DFT results

[PBEsol] Y3Ge2 in P4/mbm, (100) surface, 3.8 Å film: surface formation energy = 1.51 J/m2
[HISS] Nb2PdSi2 in P4/mbm, (101) surface, 12.7 Å film (remark: doubtful: it includes the strain energy of another functional's geometry): surface formation energy = 2.54 J/m2